Task: estimate the optB88-vdW//rev-vdW-DF2 result for Me-amd-covered Ru(10-11) (1.59 nm² cell, Me-amd: N,N'-dimethylacetamidinate) (remark: not checked against measurements; a forced packing, past saturation).
Answer: mean formation energy per adsorbate (4.4 per nm², against CH4(g), NH3(g) and H2(g)) 3.45 eV

Q: What does r2SCAN+rVV10//rev-vdW-DF2 give for C2H5/Co(0001) (slab area 0.85 × 10⁻¹⁴ cm² per cell) (remark: not checked against measurements; a forced packing, past saturation; its magnetic state may differ from rev-vdW-DF2's)?
A: The mean formation energy per adsorbate (10.6 per nm², against CH4(g) and H2(g)) is 2.25 eV.

Q: What does rev-vdW-DF2 give for an adlayer of atomic C on Ni/Si-terminated NiSi(010) (axes b < a < c) (1.16 nm² cell) (remark: not checked against measurements; the surface itself rearranges; at best metastable in rev-vdW-DF2)?
A: The mean formation energy per adsorbate (12.1 per nm², against CH4(g) and H2(g)) is 2.54 eV and the mean formation energy per adsorbate (13.9 per nm², against CH4(g) and H2(g)) is 2.69 eV.

Task: estimate the r2SCAN+rVV10//rev-vdW-DF2 result for Al(CH3)/Ni(111) (slab area 0.85 × 10⁻¹⁴ cm² per cell) (remark: not checked against measurements).
Answer: mean formation energy per adsorbate (9.4 per nm², against Al(s), CH4(g) and H2(g)) -0.73 eV and mean formation energy per adsorbate (10.6 per nm², against Al(s), CH4(g) and H2(g)) -0.58 eV

Task: estimate the r2SCAN+rVV10//rev-vdW-DF2 result for C5H5 adsorbed on Ir(211) (slab area 1.82 × 10⁻¹⁴ cm² per cell) (remark: not checked against measurements; a forced packing, past saturation).
Answer: mean formation energy per adsorbate (4.4 per nm², against CH4(g) and H2(g)) 5.11 eV and mean formation energy per adsorbate (4.9 per nm², against CH4(g) and H2(g)) 5.55 eV

Q: What does RPBE//rev-vdW-DF2 give for a layer of adsorbed Cl atoms on Si/Ti-terminated C54 TiSi2(131) (lattice parameters a < b < c) (slab area 1.11 × 10⁻¹⁴ cm² per cell) (remark: not checked against measurements)?
A: The mean formation energy per adsorbate (0.9 per nm², against Cl2(g)) is -2.57 eV, the mean formation energy per adsorbate (3.6 per nm², against Cl2(g)) is -2.30 eV, the mean formation energy per adsorbate (5.4 per nm², against Cl2(g)) is -2.10 eV, the mean formation energy per adsorbate (9.0 per nm², against Cl2(g)) is -1.58 eV and the mean formation energy per adsorbate (10.0 per nm², against Cl2(g)) is -1.44 eV.

Task: estimate the RPBE//rev-vdW-DF2 result for tungsten (110) substrate carrying an adsorbed layer of atomic chlorine (slab area 1.14 × 10⁻¹⁴ cm² per cell) (remark: lies above a mixture of thinner and denser layers in rev-vdW-DF2).
Answer: mean formation energy per adsorbate (11.4 per nm², against Cl2(g)) -1.64 eV

Q: What does r2SCAN+rVV10//rev-vdW-DF2 give for the SiF adlayer on the Si-terminated CoSi2(111) surface (slab area 1.12 × 10⁻¹⁴ cm² per cell) (remark: not checked against measurements)?
A: The mean formation energy per adsorbate (0.9 per nm², against HF(g), SiH4(g) and H2(g)) is -2.09 eV, the mean formation energy per adsorbate (3.6 per nm², against HF(g), SiH4(g) and H2(g)) is -1.96 eV, the mean formation energy per adsorbate (5.4 per nm², against HF(g), SiH4(g) and H2(g)) is -1.93 eV, the mean formation energy per adsorbate (8.1 per nm², against HF(g), SiH4(g) and H2(g)) is -1.91 eV, the mean formation energy per adsorbate (9.0 per nm², against HF(g), SiH4(g) and H2(g)) is -1.78 eV and the mean formation energy per adsorbate (9.9 per nm², against HF(g), SiH4(g) and H2(g)) is -1.68 eV.

Task: estimate the rev-vdW-DF2 result for CHC/Mo(321) (slab area 1.11 × 10⁻¹⁴ cm² per cell).
Answer: mean formation energy per adsorbate (9.0 per nm², against CH4(g) and H2(g)) 1.89 eV and mean formation energy per adsorbate (10.8 per nm², against CH4(g) and H2(g)) 2.29 eV

Task: estimate the RPBE//rev-vdW-DF2 result for Al(CH3) adsorbed on Al-terminated γ-TiAl(110) (slab area 1.37 × 10⁻¹⁴ cm² per cell) (remark: not checked against measurements; at best metastable in rev-vdW-DF2).
Answer: mean formation energy per adsorbate (10.2 per nm², against Al(s), CH4(g) and H2(g)) 0.83 eV and mean formation energy per adsorbate (11.0 per nm², against Al(s), CH4(g) and H2(g)) 0.99 eV

Q: What does r2SCAN+rVV10//rev-vdW-DF2 give for an adlayer of atomic Cu on Cu(111) (0.9 nm² cell) (remark: not checked against measurements; lies above a mixture of thinner and denser layers in rev-vdW-DF2)?
A: The mean formation energy per adsorbate (20.0 per nm², against Cu(s)) is 0.20 eV.

Q: What does RPBE//rev-vdW-DF2 give for an adlayer of CH3CH(CH3)O on N/Ti-terminated TiN(100) (1.07 nm² cell) (remark: not checked against measurements)?
A: The mean formation energy per adsorbate (0.9 per nm², against CH4(g), H2O(g) and H2(g)) is 1.94 eV, the mean formation energy per adsorbate (3.7 per nm², against CH4(g), H2O(g) and H2(g)) is 2.07 eV, the mean formation energy per adsorbate (4.7 per nm², against CH4(g), H2O(g) and H2(g)) is 2.25 eV, the mean formation energy per adsorbate (5.6 per nm², against CH4(g), H2O(g) and H2(g)) is 2.62 eV and the mean formation energy per adsorbate (6.5 per nm², against CH4(g), H2O(g) and H2(g)) is 3.15 eV.